First-principles data

compound, space group, system, method, remark, result
hydrogen-passivated Ge(100)-2×1 surface with one hydrogen atom on each dimer atom, -, "etch step (*Ge)2GeF2 + HCl(g) → (*Ge)GeClF2 + *GeH (HCl breaking the Ge-Ge back bond; once the site has reacted with 1 HF), simulation box with 1.28 nm² in-plane area", RPBE//r2SCAN+rVV10, r2SCAN+rVV10 missed its lab check on barriers, intrinsic activation barrier (referenced to the adsorbed reactants) 1.91 eV; transition-state energy minus the sum of the isolated reactant energies 1.89 eV; back-reaction barrier 1.58 eV
Al3Sc, Pm-3m, "Si on Al's site at the superlattice intrinsic stacking fault on (111), with a shift of 1/3[-1-12]", DFT-r2SCAN, not checked against measurements, "E_seg at the site nearest the fault plane, negative for binding -0.139 eV; change in fault energy per 1% of sites, estimated for a dilute random solid solution -3.1 mJ/m²"
free pair of neutral gallium and cesium atoms, -, "lowest-lying state found, classical elastic scattering, repulsive part of the interaction, vs. relative kinetic energy", scalar-relativistic PBE0, not checked against measurements, transport cross section at 100 eV 4.94 Å²; transport cross section at 300 eV 3.01 Å²; transport cross section at 1000 eV 1.67 Å²; transport cross section at 3000 eV 0.877 Å²
gas-phase dissociative ionization e⁻ + dioxane → C4H7O2 (SMILES [CH]1COCCO1) + H⁺ + 2 e⁻, -, "parent molecule: 1,4-dioxane", B2GP-PLYP-D3(BJ)//ωB97X-D3(BJ), this method's mean absolute error is over its lab check's limit, thermochemical threshold at 0 K 17.59 eV
amorphous SiO2 with 4.1 OH per nm², -, "loss peak (mostly the O-H stretch of OH bonded to Si) in the infrared difference spectrum (after less before, reacting groups only, field normal to the surface, 20 cm-1 line width) of the step O-H* + SiMe2(NMe2)2 → O-SiMe(NMe2)2* + CH4, 1.5 nm² cell", r2SCAN+rVV10, "such values missed their lab check in r2SCAN+rVV10; one small patch, and a learned potential made the glass; the product may have lower forms", harmonic vibrational wavenumber ν̃ 3861 cm-1
amorphous Al2O3 with 7.2 OH per nm², -, "C atom (bonded to 3 H and N; one of 4 alike) of intact adsorbed SiH2(NMe2)2, coverage 0.90 per nm²", HSE06 ΔSCF on r2SCAN+rVV10 geometries, "not checked against measurements; one small patch, and a learned potential made the glass; the surface is metastable, as it has a lower form", core-level C 1s binding-energy shift (relative to C bonded to 3 H and N in gaseous SiH2(NMe2)2) -0.11 eV
H3PO4 attack on a Si(OSiH3)2(OH)-OH cluster representing SiO2 with Si–O bond rupture in aqueous medium, -, "3 additional explicit H₂O, etchant at 1 mol L⁻¹, associative reaction path", r2SCAN-D4/SMD//B3LYP-D4, "this method missed its lab check; in ωB97M-V/SMD it lies below a neighboring minimum, so is no barrier from that side", G(TS2) − G(separated reactants) for H transfer at 25 °C 45.7 kJ mol⁻¹
Y-doped wurtzite Al0.67Sc0.33N with Y on 16.7% of cation sites, -, "(0001) layer biaxially strained by -1%, one Al24Sc16Y8N48 quasirandom cell, no configurational averaging", r2SCAN+rVV10, not checked against measurements, c-axis longitudinal acoustic velocity with piezoelectric stiffening 7.86 km s⁻¹
rhombohedral LaAlO3, R-3c, "C diffusing interstitially, path: the lowest for long-range travel within one plane, charge +4", DFT-HSE06, not checked against measurements, migration barrier Em 2.01 eV
free pair of neutral titanium and thallium atoms, -, "zero of energy at infinitely separated atoms, lowest electronic state obtained", scalar-relativistic CCSD(T), "not checked against measurements; lacks spin-orbit coupling, which matters here", pair interaction energy at an interatomic distance of 1.8 Å 8.393 eV; pair interaction energy at an interatomic distance of 2 Å 3.546 eV; pair interaction energy at an interatomic distance of 2.2 Å 1.203 eV; pair interaction energy at an interatomic distance of 2.4 Å -0.073 eV
4H-SiC(000-1) with single-bilayer steps and hydrogen passivation everywhere but the reaction site, -, "reaction SiH2(g) + CH3* → CH2(SiH3)* (insertion in a surface bond) at a surface Si atom at a step's edge, neighbouring Si site occupied by H, cell area 2.62 nm²", rev-vdW-DF2//r2SCAN+rVV10, not checked against measurements; a structure isn't fully relaxed, "adsorption energy before reaction, E(adsorbed) − E(separated) -0.50 eV; reaction energy ΔE, separated reactants → product -2.38 eV"
NH2 adsorbed on Ir(111) precovered with 3.9 NH per nm², -, 1.03 nm² cell, optB88-vdW//rev-vdW-DF2, the same calculation in rev-vdW-DF2 missed its lab check on clean surfaces; the layer has a lower arrangement that the search missed; the search may have missed a lower arrangement of the layer, reaction energy of formation from gaseous NH3 and gaseous H2 -0.06 eV; change in adsorption energy relative to the clean surface (positive = weaker binding) 0.41 eV
gas-phase reaction Ge(tBu)Cl3 → GeCl3 + tBu, -, -, a collision-limit estimate on ωB97M(2)//PBE0-D3(BJ), not checked against measurements, common logarithm of an upper bound on the high-pressure-limit rate constant in s⁻¹ at 200 °C -14.5; common logarithm of an upper bound on the high-pressure-limit rate constant in s⁻¹ at 300 °C -8.3; common logarithm of an upper bound on the high-pressure-limit rate constant in s⁻¹ at 400 °C -4.0
reactant complex (RC) for the ligand-exchange reaction MoF6 + AlH3 → MoHF5 + AlH2F in the gas phase, -, multiplicity: singlet, r2SCAN-D4//ωB97X-D3(BJ), not checked against measurements, enthalpy relative to the separated reactants at 298 K -30.0 kJ mol⁻¹
pristine amorphous HfO2, -, "inhibitor layer of aniline (bound by aniline → C6H6N* + H*), 0.8 molecules per nm² in a 1.19 nm² surface cell", r2SCAN+rVV10, one patch of a glass that a learned potential made, HOMO level of the slab relative to vacuum -5.29 eV; E_CBM − E_vac of the slab -2.52 eV
otherwise H-covered Si(110), -, "band of the antisymmetric Si-Cl stretch of Cl bonded to Si (one mode per cell) at the reacting site after the step SiH2Cl2(g) → SiHCl2* + H* (at two bonded surface atoms (bare Ge and bare Ge)), 1.3 nm² cell", r2SCAN+rVV10, the product may have lower forms, d_avg of the bonds involved in the stretching mode 2.055 Å; bond-projected interatomic force constant in Cartesian coordinates 14.4 eV/Å²